Computed values

According to GAM, neutral phosphorus on the nickel site (P_Ni) (11-fold site) in FeNi5P (space group #123) (pure-element reservoirs, 28-atom supercell) (remark: doubtful: it includes the strain energy of another functional's geometry) has an energy of formation of 1.19 eV.